First-principles data

With PBEsol, we obtain for polar orthorhombic Hf0.5Zr0.5O2 (space group 29) with a cation-site Si fraction of 6.25% ((001) film, -2% biaxial strain, one Hf15Zr15Si2O64 SQS) (remark: not checked against measurements) a lattice parameter a of 5.177 angstrom, a lattice parameter b of 4.918 angstrom and a c-axis lattice constant of 5.086 angstrom.
With PBEsol + Boltzmann transport with a constant relaxation time, we obtain for KZrS2 (R-3m, #166) (relaxed using the r2SCAN functional) (remark: the same calculation in r2SCAN missed its lab check on Hall coefficients for a constant mean free path; the lattice has imaginary phonons at 295 K in one or more functionals; so anisotropic that a polycrystal's value can lie far from the mean) a low-field ordinary Hall constant at 295 K for a field applied along the a direction (positive if hole-like) of -3.90 ×10⁻¹⁰ m³/C, an ordinary part of the weak-field Hall coefficient at 295 K for H//c (RH < 0 if electron-like) of -2.92 ×10⁻¹⁰ m³/C and an orientationally averaged weak-field ordinary Hall coefficient at 295 K of -3.57 ×10⁻¹⁰ m³/C.
With optB88-vdW//r2SCAN+rVV10, we obtain for the reaction O-H* + Mo(NMe2)4 → O-Mo(NMe2)3* + HNMe2 (Mo(NMe2)4 = tetrakis(dimethylamido)molybdenum) on a-Al2O3 with an OH site density of 7.2 sites/nm² (lateral cell area: 1.11 nm²) (remark: r2SCAN+rVV10 missed its lab check on barriers; a lower path may exist; a lower, reacted state exists; a structure isn't fully relaxed; one patch of a glass that a learned potential made; the slab has a lower form) an activation barrier relative to the adsorbed state of 0.31 eV.
Calculations on Si–N bond scission in aqueous Si(CH2SiH3)(OH)2-NHSiH3, a molecular model of SiCN, by H2O with the aid of H3PO4 (1 M etchant, 3 more waters treated explicitly, associative channel) with r2SCAN-D4/SMD//B3LYP-D4 (remark: this method missed its lab check) yield a Gibbs free energy of the reactant complex relative to the separated reactants at 25 °C of 17.2 kJ mol⁻¹, a ΔG_TS1 relative to the sum of the isolated reactants (Si–O bond making, T = 25 °C) of 38.7 kJ mol⁻¹, a Gibbs energy change from the separated reactants to the first intermediate (adduct) at 25 °C of 25.4 kJ mol⁻¹, a Gibbs energy ΔG of the 2nd intermediate (addition complex) relative to the infinitely separated reactants at 25 °C of 16.4 kJ mol⁻¹, a Gibbs free energy of TS3 (Si-N bond cleavage) relative to the separated reactants at 25 °C of 20.4 kJ mol⁻¹ and a ΔGPC relative to isolated reactants (T = 25 °C) of -41.5 kJ mol⁻¹.
With PBEsol + Boltzmann transport with a constant relaxation time, we obtain for Cu2Al3 (P-3m1, #164) (relaxed using the r2SCAN functional) (remark: the same calculation in r2SCAN missed its lab check on Hall coefficients for a constant mean free path) a low-field ordinary Hall constant at 295 K for a field applied along the a direction (positive if hole-like) of 1.84 ×10⁻¹⁰ m³/C, an ordinary part of the weak-field Hall coefficient at 295 K for H//c (RH < 0 if electron-like) of 1.65 ×10⁻¹⁰ m³/C and an orientationally averaged weak-field ordinary Hall coefficient at 295 K of 1.78 ×10⁻¹⁰ m³/C.
Calculations on SiH(NMe2)3 adsorbed on Si(110), with one H on each top Si atom (molecular adsorption, coverage 0.80 nm⁻²) with RPBE-D3//r2SCAN+rVV10 (remark: not checked against measurements) yield an adsorption energy, defined as E(adsorbate/surface) − E(surface) − E(free adsorbate) of -0.51 eV.
Calculations on HF attack in aqueous solution that breaks the Si–Si bond of SiH2-Si on a (100)-type edge of a ten-atom silicon cage passivated with hydrogen (adduct-free direct pathway, 1 M etchant, 3 added explicit waters) with r2SCAN-D4/SMD//B3LYP-D4 (remark: this method missed its lab check) yield a Gibbs free energy of activation ΔG‡ at 25 °C for the greatest climb from the reactants or any previously reached minimum of 106.6 kJ mol⁻¹ and a log10 of the per-bond transition state theory rate in s⁻¹ at 25 °C in 1 M etchant of -5.9.
Calculations on an O atom (bonded to 2 In, 1 Ga and 1 Zn; 2.99 Å from the defect) at an O vacancy holding one H (charge -1; as H on metal; the missing O was bonded to 1 In, 1 Ga and 2 Zn; nearest metals In at 1.7 Å, In at 2.1 Å, Zn at 2.2 Å, Ga at 2.7 Å and Zn at 3.2 Å) in amorphous oxide with a metal composition of In:Ga:Zn = 1:1:2 with r²SCAN (remark: not checked against measurements; a learned potential made the glass; metals trap two of the electrons, and in HSE06 such forms are almost never as stable as charge +1; includes a lasting rearrangement of the glass; without the cell's charged background, about 0.2 eV higher per unit of positive charge; with the core hole its sign may differ) yield an O 1s binding energy shift in the initial-state approximation, relative to the O mean in the pristine film of 0.07 eV and an initial-state O 1s core-level binding energy shift relative to the same atom in the defect-free structure of 0.29 eV.
Calculations on Σ3 (111)[1-10] symmetric tilt grain boundary of CsCl-structured NiAl with substitutional Mn on Al sites (solute coverage of 1.76 nm⁻²) with PBEsol (remark: not checked against measurements) yield a minimum E_seg with respect to an equivalent bulk NiAl site (negative if bound) of 0.00 eV.
Calculations on a Si dangling bond (backed by two Si and one O) near the interface of HfO2/SiO2 on Si(001) (0.5 Å into the Si from interface 4, the lower (001) face of Si against SiO2, total charge 0, reaction: Si-H → bare Si + H on a nearby anion) with r²SCAN (remark: one path at one site in one model; the same calculation in HSE06 missed its lab check) yield an Ea (forward) of 2.64 eV.
Calculations on wurtzite AlN with 50% Sc on the cation sublattice, the Sc atoms filling neighboring basal planes in turn (σ = 0, Al24Sc24N48 cell, uniform +P → layered hexagonal → −P switching) with r²SCAN (remark: the same calculation in r2SCAN+rVV10 missed its lab check; real films switch at far lower fields) yield an intrinsic coercive field from the maximum slope of the switching path, forward of 9.6 MV/cm and an ideal coercive field from the steepest point of the switching energy profile, backward of 9.6 MV/cm.
Calculations on a two-atom system of uncharged Al and Co in free space (lowest-lying state found, taken as positive with the positive pole at Co) with scalar-relativistic r2SCAN yield a dipole moment at a separation of 0.45 Å of -0.27 D, a dipole moment at a separation of 0.5 Å of -0.45 D, a dipole moment at a separation of 0.6 Å of 2.07 D, a dipole moment at a separation of 0.7 Å of 1.32 D, a dipole moment at a separation of 0.8 Å of 3.03 D and a dipole moment at a separation of 0.9 Å of 2.94 D.
Calculations on interstitial H (charge 0; as H on metal; nearest metals Zn at 1.7 Å, Zn at 1.8 Å, Ga at 3.2 Å, Ga at 3.3 Å and Ga at 3.3 Å) in amorphous gallium-zinc oxide (1:1 Ga:Zn) with r²SCAN (remark: not checked against measurements; a learned potential made the glass; the structure isn't a minimum in HSE06; this form is never the stable one in HSE06) yield a standard deviation σ of the entire In, Ga and H hyperfine pattern in ESR of 12.9 mT, a standard deviation of the complete electron paramagnetic resonance line shape from hyperfine coupling to all indium, gallium and hydrogen nuclei but the single largest contributor of 1.4 mT and a spin PR (fraction of the ~160-atom supercell) of 0.057.
With rev-vdW-DF2, we obtain for SiN on the (111) surface of rhodium a q_ads (Bader) of -0.17 e, a ΔΦ_ads at an area of 1.01 nm² per adsorbate of -0.10 eV and a highest-frequency harmonic mode of the adsorbate of 643 1/cm.
Calculations on gaseous SnCl2(NEtMe) (name: dichloro(ethylmethylamido)tin) with ωB97M-V//ωB97X-D3(BJ) yield a Cl 3p contribution to the orbital from which the electron is removed in vertical ionisation of 36 %, a Sn 5s contribution to the orbital from which the electron is removed in vertical ionisation of 30 %, a Sn 5p contribution to the orbital from which the electron is removed in vertical ionisation of 24 %, a N 2p contribution to the orbital from which the electron is removed in vertical ionisation of 5 % and an RMS radius of the orbital vacated by vertical ionization of 2.1 angstrom.
With ωB97M(2) with measured sublimation enthalpies and rev-vdW-DF2's formation energy of the solid, we obtain for PtSi(s) formation via Pt(CH2CHCH2)2(g) + 1/3 Si3H8(g) → PtSi(s) + 2 CH3CHCH2(g) + 1/3 H2(g) (remark: the same calculation in ωB97M-V missed its lab check) a reaction enthalpy at 298 K of -3.44 eV.
With HISS + one-dimensional multiphonon theory with HSE06 coupling, we obtain for N_i in wurtzite gallium nitride (P63mc, #186) (total magnetic moment 1 μB for q = 0 and 0 μB for q = -1) (remark: other routes probably dominate; such values missed their lab check badly, and real capture can be far faster) a direct multiphonon electron capture cross-section at 300 K, charge state 0 of 1.4e-19 cm².
With HSE06 on r2SCAN geometries, we obtain for an O atom (bonded to 1 In, 1 Ga and 1 Zn; 2.71 Å from the defect) at an O vacancy holding two H (charge +2; as one H on metal and a hydroxyl; the missing O was bonded to 2 In, 1 Ga and 1 Zn; nearest metals Zn at 1.9 Å, In at 2.2 Å, Ga at 2.4 Å, In at 2.6 Å and Zn at 3.2 Å) in amorphous oxide with a metal composition of In:Ga:Zn = 2:1:2 (remark: such values missed their lab check; a learned potential made the glass) a ¹⁷O QCC (C_Q) of 4.44 MHz.
With LAK on r2SCAN geometries, we obtain for a Ga atom (bonded to 4 O; 2.42 Å from the defect) at interstitial H (charge +1; as a hydroxyl; nearest metals Ga at 2.4 Å, In at 2.7 Å, In at 2.7 Å, Ga at 3.0 Å and Zn at 3.3 Å) in amorphous oxide with a metal composition of In:Ga:Zn = 1:3:2 (remark: such values missed their lab check; a learned potential made the glass) a ⁷¹Ga quadrupole coupling constant (C_Q) of -20.5 MHz.
With r2SCAN+rVV10 on r2SCAN geometries, we obtain for an Ir atom dissolved interstitially in amorphous SiO2 (charge q = 0, average of all cells) (remark: not checked against measurements; a learned potential made the glass) an activation barrier for moving 10 Å from the ground-state site of 2.08 eV.
With LC-ωPBE-D3(BJ)/SMD//B3LYP-D4, we obtain for the aqueous cleavage of the Si-O bond of Si(OH)2-O in the ring Si(OH)2O(SiH2O) (a cluster model of strained SiO2) by F⁻ (1 M etchant, 3 more waters treated explicitly, associative channel) (remark: this method missed its lab check) a Gibbs free energy of the reactant complex relative to the separated reactants at 25 °C of 11.9 kJ mol⁻¹, a ΔG_TS1 relative to the sum of the isolated reactants (Si–F bond making, T = 25 °C) of 31.3 kJ mol⁻¹, a free energy of the adduct intermediate relative to the isolated reactants at 25 °C of -21.5 kJ mol⁻¹, a Gibbs energy at 25 °C of the second transition state, where the silicon–oxygen bond breaks, referenced to infinitely separated reactants of -19.2 kJ mol⁻¹ and a ΔGPC relative to isolated reactants (T = 25 °C) of -65.4 kJ mol⁻¹.
With B2GP-PLYP-D3(BJ)//ωB97X-D3(BJ), we obtain for the reaction PtBr3(g) + e⁻ → PtBr2⁻(g) + Br(g) (remark: not checked against measurements) a thermodynamic threshold (T = 0 K) of -1.85 eV.
With RPBE//rev-vdW-DF2, we obtain for the reaction PH2* → PH* + H* on Si-terminated NiSi2(111) (remark: not checked against measurements) an energy change of the surface reaction, each species adsorbed on its own of -0.08 eV.
Calculations on the reaction N-H* + Hf(MeCp)2Me(OMe) → N-Hf(MeCp)2(OMe)* + CH4 (Hf(MeCp)2Me(OMe) = methoxo(methyl)bis(methylcyclopentadienyl)hafnium) on AlN(0001) with a mixed 3:1 NH2:NH3 termination, one group on every top Al atom (lateral cell area: 1.00 nm²) with rev-vdW-DF2//r2SCAN+rVV10 (remark: r2SCAN+rVV10 missed its lab check on barriers; an approximate top, which may be no true saddle; the polar slab has an unscreened field; the saddle may be that of another motion) yield an activation barrier relative to the adsorbed state of 2.11 eV and an ETS − E(separated reactants) of 1.39 eV.
With DD-PBE0, we obtain for substitutional F at the O site in a-InGaZnO with In:Ga:Zn = 5:1:3 (host O site (original neighbors: Ga 1.79 Å, Zn 1.88 Å, In 2.10 Å), Fermi level: CBM, references: 1/2 F2, 1/2 O2) (remark: a learned potential made the glass; not checked against measurements; one site in one model; includes a lasting rearrangement of the glass) a formation energy in charge state -1 of 0.68 eV.
Calculations on the reaction SiF4* → SiF3* + F* on Mo(321) with r2SCAN+rVV10//rev-vdW-DF2 (remark: not checked against measurements) yield an energy change of the surface reaction, each species adsorbed on its own of -1.98 eV.
With ωB97M(2)//PBE0-D3(BJ), we obtain for the gas-phase reaction In(OiPr)3 → In(OH)(OiPr)2 + propene (remark: not checked against measurements) a reaction enthalpy at 298 K of 65.7 kJ mol⁻¹.
With HISS, we obtain for V_O defect in amorphous In-Ga-Zn oxide, In/Ga/Zn = 2/3/1 (EF − E_CBM = 0, Δμ = 0 with respect to ½O2) (remark: a learned potential made the glass; not checked against measurements) a formation energy standard deviation among defect sites, charge +2 of 0.81 eV.
With ωB97M-V//ωB97X-D3(BJ), we obtain for the gas-phase ion-pair dissociation e⁻ + HfCl3(NSi2H6) → HfCl2(NSi2H6)⁺ (rearranged) + Cl⁻ + e⁻ (remark: not checked against measurements) a thermodynamic threshold (T = 0 K) of 7.98 eV.
Calculations on HCO adsorbed on Ni/Si-terminated NiSi(010) (axes b < a < c) with rev-vdW-DF2 (remark: this method missed its lab check) yield a ΔEf (vs. CH4(g), H2O(g), H2(g)) of 0.72 eV.
Calculations on Mo_i in h-boron nitride (P63/mmc, #194) with DD-RSH-CAM (remark: a lower state may be missing; this method missed its lab check) yield a highest stable defect charge state of 3 e and a lowest charge state that is stable of -2 e.
With r2SCAN with spin–orbit coupling + Boltzmann transport with a constant mean free path, we obtain for Hf2CoP (P21/m) (r2SCAN structure, axes b < a < c) (remark: the same calculation in r2SCAN missed its lab check) an apparent carrier density 1/(e·abs(⟨RH⟩)) at 295 K of 15.2 ×10²² cm⁻³ and a μH(295 K) per nm of mean free path of 0.268 cm²/(V s).